DFT results

When CH7Ga3O in P-1, no. 2 is calculated with rVV10, the longest Ga bond length in the first coordination shell is 1.757 Å. When In2Ga2GeO8 in C2/m (-3% biaxial strain in the (001) plane) is calculated with r²SCAN, the longest Ga bond length in the first coordination shell is 1.871 Å and the lattice strain Δd/d0 of the (001) planes is 2.568 %. When Ga6AsP5 in C222, no. 21 (-1.6% uniaxial strain along [010]) is calculated with r²SCAN, the longest Ga bond length in the first coordination shell is 2.422 Å and the ⟨ε⊥⟩ is 0.488 %. When Al4GaNP4 in Imm2, no. 44 (-2% uniaxial strain along [001]) is calculated with r²SCAN, the longest Ga bond length in the first coordination shell is 2.349 Å and the ⟨ε⊥⟩ is 0.672 %. We ran r²SCAN on Ga4AlP2As3 in Imm2, no. 44 and found that its longest Ga bond length in the first coordination shell is 2.442 Å. We ran r²SCAN on Ba2Ag2Zn4GaPb in C2, no. 5 (-2.4% uniaxial strain along [010]) and found that its longest Ga bond length in the first coordination shell is 2.625 Å and its ⟨ε⊥⟩ is 0.857 %. We ran r²SCAN on Ga2CrTeO8 in Cmmm, no. 65 (-1.2% biaxial strain in the (001) plane) and found that its longest Ga bond length in the first coordination shell is 1.990 Å and its lattice strain Δd/d0 of the (001) planes is 0.761 %. When monoclinic Ga2S3 (+2.4% biaxial strain in the (001) plane) is calculated with HSE, the longest Ga bond length in the first coordination shell is 2.352 Å and the lattice strain Δd/d0 of the (001) planes is -0.316 %. We ran r²SCAN on InGaAl2P2SbAs in Cm, no. 8 (-2% biaxial strain in the (010) plane) and found that its longest Ga bond length in the first coordination shell is 2.554 Å and its lattice strain Δd/d0 of the (010) planes is 1.372 %.